First-principles data

With one-shot HSE06 on r²SCAN+rVV10 orbitals and geometries, we obtain for a free-standing (10-10) film of 6 cation layers cut from wurtzite (P63mc) GaN (2×1 cell, bare, doped with 1 In for Ga per 33 Å² cell, dopants in the second cation layer) (remark: the same calculation in r2SCAN+rVV10 missed its lab check) an In segregation energy relative to the film center, negative when favorable of -0.079 eV per In.